{"formula": "Rb2HfF6", "sg": "P-3m1, No. 164", "case": "Na at the Rb position, sublattice concentration 1/6", "xc": "DFT (PBEsol)", "lattice constant a [Å]": 6.062, "lattice constant c [Å]": 4.756, "mean distance from the doped site to its 12 nearest neighbours [Å]": 3.045, "change in volume per atom [%]": -1.071}
{"formula": "Y3NiGa3Si2", "sg": "P31m, No. 157", "case": "neutral Y monovacancy, 27-atom host supercell, chemical potentials taken from the elemental phases", "xc": "DFT (PBEsol)", "formation energy [eV]": 3.3}
{"formula": "zircon LuVO4", "case": "Na at the vanadium position, sublattice concentration 1/6", "xc": "BLYP", "net spin moment of the cell [μB]": 4, "largest spin moment on one atom [μB]": 0.780}
{"formula": "Zr2InN", "sg": "P6_3/mmc, No. 194", "case": "B at the N position, sublattice concentration 1/8", "xc": "r²SCAN+D3(BJ)", "density of states within about 0.4 eV of the Fermi level [states/eV per atom]": 0.369}
{"formula": "MgB2F8", "sg": "C2/m, No. 12", "case": "atomically thin sheet, 2 ML", "xc": "DFT-LDA", "ionization potential [eV]": 10.4}
{"formula": "Ta3Ru", "sg": "Fm-3m, No. 225", "case": "neutral Ta monovacancy (next to 4 Ru and 4 Ta), 32-atom simulation cell, Ru-rich chemical potentials", "xc": "r2SCAN meta-GGA", "formation energy [eV]": 3.7}
{"formula": "NbWS2Se2", "sg": "C2/m", "case": "sheet, 2 layers", "xc": "HSE06+D3(BJ)", "calculated band gap [eV]": 0.0}
{"formula": "Sr3SeTe2(001) surface", "sg": "Immm, No. 71", "case": "13.8 Å thick film", "xc": "DFT (PBEsol)", "ionization potential [eV]": 4.3}